Simulation summary

When the O(i)–Al(Si) center in elemental silicon (charge 0, spin 1/2, about Cs symmetry, nucleus: Si with 3 Si at 2.31 to 2.34 Å and 1 Al at 2.55 Å, with the most spin) is calculated with HSE06 hybrid DFT (remark: this charge is never the stable one; probably depends on the cell's size; sensitive to the k-mesh; the isotropic part lacks core polarization), the eigenvalue of A(²⁹Si) closest to zero is -4.17 MHz, the median-magnitude eigenvalue of A(²⁹Si) is -5.36 MHz and the largest-magnitude principal component of A(²⁹Si) is -122 MHz.